[r2SCAN on HSE06 geometries] wurtzite AlN in P63mc, O on N's site next to Ti on Al's site, charge +1, spin 1/2, about Cs symmetry, nucleus: Al with 3 N at 1.85 to 1.88 Å and 1 O at 1.93 Å, 3.08 Å from the atom with the most spin: ²⁷Al nuclear quadrupole coupling constant (NQCC) = 14.6 MHz, net unpaired spin inside the atomic Voronoi polyhedron = 0.003 electrons